Simulation summary

When the etch step (*Si)GeH3 + *Ge-H → *Si + *Ge + GeH4(g) (GeH4 leaving, with a neighbour's H; once the site has reacted with 2 H2) on Si0.5Ge0.5(100)-(2×1), with one H on each dimer atom (at the Ge that starts bonded to H at 1.53, H at 1.53, H at 1.54 and Si at 2.40 Å, whose 2.40 Å bond breaks, 1.22 nm² cell) is calculated with r2SCAN+rVV10 (remark: one random arrangement of the alloy), the Ge-H distance at the transition state (a bond that the reaction forms) is 1.63 Å, the scissile Ge–H bond length in the transition structure is 2.03 Å, the scissile Ge–Si bond length in the transition structure is 3.21 Å and the lower bound on the imaginary frequency of the transition state is 270 cm⁻¹.

When the etch step (*Ge)GeH(OH)2 → *GeH + Ge(OH)2(g) (Ge(OH)2 leaving) on slab of Ge(111) whose top-layer atoms are each capped with one H (1.25 nm² slab model) is calculated with r2SCAN+rVV10, the Ge-H distance at the transition state (a bond that the reaction forms) is 1.92 Å, the scissile Ge–H bond length in the transition structure is 1.77 Å, the scissile Ge–Ge bond length in the transition-state geometry is 2.51 Å and the lower bound on the imaginary frequency of the transition state is 296 cm⁻¹.